ωB97M-V/SMD//B3LYP-D4 with no outer waters run on [Ag(C2H2N3)2]- (solvent: water), linear, singlet, ligand bound by 2 ring N; ligand, in any protonation state: 1,2,4-triazole finished: IAO-derived charge on the silver atom = 0.62 e, mean intrinsic atomic orbital charge per 1,2,4-triazole ligand = -0.81 e